Task: estimate the PBEsol Born charges result for the cell's unreacted Si-H bonds (4, held in place) around the step O-H* + Hf(NEtMe)4 → O-Hf(NEtMe)3* + HNEtMe on fully passivated Si(100)-2×1 with one OH on each dimer atom along one side of the row and one H on each along the other (simulation cell of 1.2 nm²) (remark: not checked against measurements; rough, from few k-points).
Answer: sum of the infrared intensities of their stretching vibrations before the step, for light polarized along the surface normal 55 km/mol

Task: estimate the r²SCAN result for an In atom (bonded to 5 O; 3.91 Å from the defect) at interstitial H (charge +1; as a hydroxyl; nearest metals Zn at 2.5 Å, In at 2.5 Å, Zn at 2.7 Å, In at 2.8 Å and Ga at 3.5 Å) in amorphous InGaZnO_x (In/Ga/Zn molar ratio 3/1/2) (remark: such values missed their lab check, which had only other elements; a learned potential made the glass; includes a lasting rearrangement of the glass).
Answer: ¹¹⁵In quadrupolar coupling constant C_Q 163 MHz and quadrupole asymmetry parameter η 0.37